1. Ga7PAs5Sb (R3m): DFT (LDA) computed bandgap energy 0.00 eV
2. Pt5Ge (C2/m): PET-OMat-S (machine-learned potential) (remark: without LO-TO splitting) highest phonon wavenumber at q = 0 (without LO–TO splitting) 228 cm⁻¹
3. IrGeSe4 (P-1): rVV10 near-Fermi-level density of states (DOS, window half-width ≈ 0.4 eV) 0.635 states/eV per atom, highest Γ-point phonon frequency of the simulation cell 208.4 cm⁻¹
4. AlB3P2Sb2 (Cmm2), P = 12 GPa: hybrid DFT (HSE06) wavenumber of the lowest-lying optical phonon at the Brillouin zone centre (negative if imaginary) 99.14 cm⁻¹
5. CuAu2AsTe4 (I-42m): DFT (r2SCAN) mean atomic volume 29.3 Å3/atom
6. Ti3Zr (Cmmm): r2SCAN+rVV10 computed bandgap energy 0.00 eV [measured: Ti0.75Zr0.25 (alloy, α (hcp), P63/mmc): band gap 0 eV (a metal, no gap)]
7. Ta5W3 (Cmmm): PET-MAD-S 1.6 (machine-learned potential) wavenumber of the lowest-lying optical phonon at the Brillouin zone centre (negative if imaginary) 102.7 cm⁻¹
8. Ga3N2P (I-4m2): DFT (LDA) ΔE_f -0.48 eV/atom